Calculated properties

HSE06 gives the Ta-Ru compound Ta₅Ru₃ (space group P4/mmm, no. 123) (remark: doubtful: the cell isn't fully relaxed) a density of states within about 0.4 eV of the Fermi level of 0.840 states/eV per atom.
rVV10 predicts that a neutral W vacancy (site 1 of 4) in TaW4S9Te (space group R3m) (45-atom cell) has a density of states within about 0.4 eV of the Fermi level of 0.196 states/eV per atom.
PBEsol predicts that a substitutional Ag impurity at the Ti site (Ag_Ti) (site 3 of 3) in tantalum titanium carbide (Ta₄Ti₃C₇) (space group R3m, no. 160) (16.7% Ag) has a density of states within about 0.4 eV of the Fermi level of 0.300 states/eV per atom.
r2SCAN predicts that a substitutional In impurity at the Si site (In_Si) in ThSiSe (space group I4/mmm, no. 139) (1 in 10) (remark: doubtful) has a density of states within about 0.4 eV of the Fermi level of 0.256 states/eV per atom.
HSE06 gives a neutral native Ba interstitial (Baᵢ) in Ba-Rh-Pd-Ga compound BaRhPd₂Ga₄ (space group R3̄m, no. 166) (32-atom cell) a density of states within about 0.4 eV of the Fermi level of 0.319 states/eV per atom.
HSE06 gives a substitutional Si impurity at the Ga site (Si_Ga) in Ca-Ag-In-Ga compound Ca₄Ag₂InGa (space group R3̄m, no. 166) (1 in 4) a density of states within about 0.4 eV of the Fermi level of 0.494 states/eV per atom.
r2SCAN gives a substitutional Ta impurity at the Zr site (Ta_Zr) in hafnium zirconium titanium silicide (HfZr₂TiSi₈) (space group Amm2, no. 38) (1 in 8) a density of states within about 0.4 eV of the Fermi level of 0.282 states/eV per atom.
r2SCAN gives Hf₄Zr₂CN₅ (space group C2/m, no. 12) a density of states within about 0.4 eV of the Fermi level of 0.258 states/eV per atom.
BEEF-vdW predicts that a neutral Ag vacancy defect (Vac_Ag) (6-fold site) in Ag-In compound Ag₇In₆ (space group R3̄m, no. 166) (26-atom cell) (remark: doubtful) has a density of states within about 0.4 eV of the Fermi level of 0.376 states/eV per atom.
r2SCAN+SOC predicts that a substitutional La impurity at the Sr site (La_Sr) in strontium rhodium arsenide (SrRhAs) (space group P6₃/mmc, no. 194) (1 in 8) has a density of states within about 0.4 eV of the Fermi level of 0.747 states/eV per atom.
PBEsol predicts that a substitutional Sn impurity at the Ga site (Sn_Ga) (9-fold site) in Hf-Co-Ga compound Hf₃Co₂Ga₄ (space group P6̄, no. 174) (8.33% Sn) has a density of states within about 0.4 eV of the Fermi level of 0.480 states/eV per atom.
r2SCAN+SOC predicts that a neutral Cu vacancy defect (Vac_Cu) in Hf-Rh-Cu compound Hf₄RhCu (space group P4/mmm, no. 123) (24-atom cell) has a density of states within about 0.4 eV of the Fermi level of 0.733 states/eV per atom.
r2SCAN gives molybdenum tungsten oxide (MoW₂O₈) (space group Amm2, no. 38) a density of states within about 0.4 eV of the Fermi level of 0.280 states/eV per atom.
MS0 gives a neutral native Al interstitial (Alᵢ) in La-Ru-Pd-Al compound LaRuPd₂Al₄ (space group R3̄m, no. 166) (32-atom cell) a density of states within about 0.4 eV of the Fermi level of 0.404 states/eV per atom.
LDA+SOC predicts that 1T-NbS₂ (space group P3̄m1, no. 164) has a density of states within about 0.4 eV of the Fermi level of 0.539 states/eV per atom.
HSE12s gives a substitutional Pd impurity at the Ir site (Pd_Ir) (site 1 of 3) in yttrium iridium cobalt silicide (Y₂Ir₄CoSi₃) (space group P4̄m2, no. 115) (1 in 16) a density of states within about 0.4 eV of the Fermi level of 0.409 states/eV per atom, a spin polarisation near the Fermi level of -4.05 %, a net spin moment of the cell of 8.979 μB and a largest spin moment on one atom of 2.294 μB.
MS0 gives Sn substituting for Sb in HfNb2Sb (space group Cmcm) (25% Sn) a density of states within about 0.4 eV of the Fermi level of 0.703 states/eV per atom.
MS1 gives Co substituting for Cu (site 1 of 2) in Ba2YCu4O8 (space group Cmmm) (12.5% Co) a density of states within about 0.4 eV of the Fermi level of 0.214 states/eV per atom, a spin polarisation near the Fermi level of -3.86 %, a net spin moment of the cell of 2.257 μB and a largest spin moment on one atom of 1.791 μB.
r2SCAN predicts that a neutral C-on-N antisite defect (C_N) in Nb₂CN (space group P6̄m2, no. 187) (32-atom cell) has a density of states within about 0.4 eV of the Fermi level of 0.402 states/eV per atom.
MS-PBEl gives a substitutional Ni impurity at the Co site (Ni_Co) in B2 CoAl (space group Pm3̄m, no. 221) (1 in 16) a density of states within about 0.4 eV of the Fermi level of 0.488 states/eV per atom.
PBEsol gives a substitutional Se impurity at the S site (Se_S) in Y₈CTe₃S₃ (space group R3̄m, no. 166) (1 in 6) a density of states within about 0.4 eV of the Fermi level of 0.447 states/eV per atom.
r2SCAN predicts that a neutral H interstitial defect (Hᵢ) in Ir-Al compound IrAl₅ (space group I4/mcm, no. 140) (24-atom cell) has a density of states within about 0.4 eV of the Fermi level of 0.237 states/eV per atom.
LDA predicts that a neutral Rh vacancy in Ca2IrRh3 (space group R-3m) (24-atom cell) (remark: doubtful: the average over energy may be far from the value at the Fermi level itself, and can even change the other way) has a density of states within about 0.4 eV of the Fermi level of 1.032 states/eV per atom.
HSE06 gives YRhAl4Ge2 (space group R-3m) a density of states within about 0.4 eV of the Fermi level of 0.207 states/eV per atom.
HSE12s predicts that ordered Sn₀.₅Ge₀.₄Si₀.₁ (space group Cm, no. 8) has a density of states within about 0.4 eV of the Fermi level of 0.018 states/eV per atom.
r2SCAN+rVV10 predicts that a neutral Co vacancy defect (Vac_Co) in Co-Cu-In compound CoCuIn₂ (space group P4/mmm, no. 123) (32-atom cell) has a density of states within about 0.4 eV of the Fermi level of 0.359 states/eV per atom, a spin polarisation near the Fermi level of -3.89 % and a largest spin moment on one atom of 1.364 μB.
PBEsol predicts that a neutral He interstitial defect (Heᵢ) in titanium tin carbide (Ti₃SnC) (space group Cmcm, no. 63) (30-atom cell) has a density of states within about 0.4 eV of the Fermi level of 0.630 states/eV per atom.
PBEsol gives a neutral Cu vacancy defect (Vac_Cu) (site 2 of 4) in Au-Cu-Sn compound AuCu₇Sn₈ (space group P3̄m1, no. 164) (48-atom cell) a density of states within about 0.4 eV of the Fermi level of 0.340 states/eV per atom.
r2SCAN+rVV10 gives hafnium rhodium nickel boride (Hf₃Rh₃Ni₂B) (space group P6̄2m, no. 189) a density of states within about 0.4 eV of the Fermi level of 0.405 states/eV per atom.
PBEsol gives a neutral Mg-on-Cu antisite defect (Mg_Cu) in Sr-Mg-Cu compound SrMgCu₂ (space group P6₃/mmc, no. 194) (32-atom cell) a density of states within about 0.4 eV of the Fermi level of 0.481 states/eV per atom.
HSE06 gives Al substituting for Co in Y2CoAg (space group P4/mmm) (1 in 8) a density of states within about 0.4 eV of the Fermi level of 0.531 states/eV per atom, a spin polarisation near the Fermi level of 4.03 % and a largest spin moment on one atom of 1.857 μB.
PBEsol gives a substitutional Ge impurity at the In site (Ge_In) in Zr-In-Pb compound Zr₅InPb₃ (space group P6₃/mcm, no. 193) (1 in 4) a density of states within about 0.4 eV of the Fermi level of 0.653 states/eV per atom.